Computed values

KVTeO6 (Pnma) / r²SCAN+rVV10 (remark: without LO-TO splitting) / top optical phonon 1015 cm-1
KIO3 (Pc) / r2SCAN (remark: without LO-TO splitting) / top optical phonon 802 cm-1